DFT results

formula, symmetry, system, method, result, experimental value
TiPtTe4, P2/m, -, rev-vdW-DF2, a 5.995 Å; b lattice parameter 3.947 Å; cell length c 6.755 Å; mass per unit volume 7.825 g cm⁻³; average nearest-neighbour interatomic distance 2.736 Å; angle between the a and c axes of the conventional cell 90.49 degrees, -
51R-SiC, #160, under biaxial strain of +0.8% in the (0001) plane, DFT (PBE), a 3.119 Å; cell length c 128.9 Å; mass per unit volume 3.126 g cm⁻³; average nearest-neighbour interatomic distance 1.902 Å; min. Si–1NN distance 1.899 Å; maximum first-shell Si–neighbour separation r_max 1.908 Å, "unstrained SiC (51R, R3m): a = 3.079, c = 128.43 Å, density = 3.218 g/cm³ (300 K)"
In2AlPAs2, Cm, +0.8% uniaxial strain along [010], DFT-LDA, a 13.59 Å; b lattice parameter 4.152 Å; cell length c 5.786 Å; mass per unit volume 4.912 g cm⁻³; average nearest-neighbour interatomic distance 2.440 Å; min. Al–1NN distance 2.344 Å, -
SnSiO4, #4, -, DFT (PBEsol), a 5.250 Å; b lattice parameter 8.873 Å; cell length c 5.291 Å; mass per unit volume 3.250 g cm⁻³; average nearest-neighbour interatomic distance 1.683 Å; angle between the a and c axes of the conventional cell 119.1 degrees, -
NaTaSO2, #123, -, DFT-LDA, a 3.898 Å; cell length c 4.914 Å; mass per unit volume 5.961 g cm⁻³; average nearest-neighbour interatomic distance 2.212 Å; min. Na–1NN distance 2.756 Å; maximum first-shell Na–neighbour separation r_max 2.756 Å, -
Mg3ZnO4, #166, [0001] axis strained uniaxially by +1%, DFT (PBE), a 3.020 Å; cell length c 29.88 Å; mass per unit volume 4.271 g cm⁻³; average nearest-neighbour interatomic distance 2.134 Å; min. O–1NN distance 2.121 Å; maximum first-shell O–neighbour separation r_max 2.171 Å, -
Sn4SSeTe2, #10, under biaxial strain of -1.5% in the (001) plane, DFT (PBE), a 7.412 Å; b lattice parameter 4.297 Å; cell length c 7.650 Å; mass per unit volume 6.064 g cm⁻³; average nearest-neighbour interatomic distance 3.011 Å; min. Sn–1NN distance 2.955 Å, -
HfTi2Nb2N5, #160, -, DFT (PBE), a 3.090 Å; cell length c 38.11 Å; mass per unit volume 8.377 g cm⁻³; average nearest-neighbour interatomic distance 2.182 Å; min. Nb–1NN distance 2.205 Å; maximum first-shell Nb–neighbour separation r_max 2.225 Å, -
Ge2CrMoTe6, -, two-dimensional structure, DFT (PBE), a 6.961 Å; average nearest-neighbour interatomic distance 2.622 Å; geometric thickness (center to center of the outermost atoms) 3.480 Å, -
TlAgSe, #123, under 15 GPa, DFT (PBEsol), a 3.497 Å; cell length c 5.459 Å; mass per unit volume 9.730 g cm⁻³; average nearest-neighbour interatomic distance 2.558 Å; average of the 2 shortest interatomic distances from the Tl site 2.730 Å, "TlAgSe (TiNiSi type, Pnma) at ambient pressure: density = 8.93 g/cm³ (X-ray diffraction)"
CuFePt2F12, #2, -, DFT (PBEsol), a 5.067 Å; b lattice parameter 5.451 Å; cell length c 8.770 Å; mass per unit volume 5.994 g cm⁻³; average nearest-neighbour interatomic distance 1.955 Å, -
RbNaPb2Cl6, #123, -, DFT-LDA, a 5.488 Å; cell length c 11.01 Å; mass per unit volume 3.684 g cm⁻³; average nearest-neighbour interatomic distance 2.970 Å; min. Cl–1NN distance 2.743 Å; maximum first-shell Cl–neighbour separation r_max 2.761 Å, -
Er2VC2, #62, -, DFT (PBE), a 6.508 Å; b lattice parameter 5.031 Å; cell length c 9.845 Å, -
In4Ga4Se6TeS, Amm2, +1% uniaxial strain along [010], DFT (PBE), a 6.423 Å; b lattice parameter 11.72 Å; cell length c 11.59 Å; mass per unit volume 5.223 g cm⁻³; average nearest-neighbour interatomic distance 2.630 Å; min. S–1NN distance 2.332 Å, -
Janus SnSSe, -, -, PBE+D3(BJ), a 3.754 Å; cell length c 5.908 Å; mass per unit volume 5.292 g cm⁻³; average nearest-neighbour interatomic distance 2.643 Å, -
LiCuO2, #12, -, DFT (PBEsol), a 5.728 Å; b lattice parameter 2.701 Å; cell length c 5.508 Å; mass per unit volume 4.581 g cm⁻³; average nearest-neighbour interatomic distance 1.897 Å; angle between the a and c axes of the conventional cell 119.3 degrees, -